DFT results

| Crystal | Symmetry | Case | Functional | Remark | Activation energy for diffusion including vacancy formation in the ruthenium-rich limit [eV] | Activation energy for diffusion including vacancy formation in the titanium-rich limit [eV] |
|---|---|---|---|---|---|---|
| cubic RuTi | Pm-3m | vacancy-mediated Ta diffusion, Ti sublattice, paired with V_Ti, rich limits at the elemental references or the onset of spontaneous vacancy formation, other compounds not considered | PBEsol on r2SCAN geometries | the same calculation in r2SCAN missed its lab check; diffusion in real samples may be far faster | 5.40 | 6.91 |